compound	space group	system	theory	remark	ordinary R_H (B ∥ a, B → 0, 295 K) [×10⁻¹⁰ m³/C]	ordinary low-field Hall coefficient R_H for B ∥ b at 295 K (negative for electrons) [×10⁻¹⁰ m³/C]	R_H (ordinary, B → 0, B ∥ c, T = 295 K, negative if electron-like) [×10⁻¹⁰ m³/C]	orientation-averaged normal Hall coefficient at 295 K (low field, negative for n-type conduction) [×10⁻¹⁰ m³/C]
Pd5Ga3	Pbam, #55	geometry optimized at the r²SCAN level, axis convention c < a < b	PBEsol + Boltzmann transport with a constant mean free path	the same calculation in r2SCAN missed its lab check; a component's sign depends on the scattering that is assumed	-2.61	-4.36	-4.19	-3.72